Simulation summary

formula, system, method, remark, trapping energy E_trap [eV]
half-Heusler titanium cobalt antimonide, hole self-trapping, r²SCAN, no self-trapped carrier was found, 0.00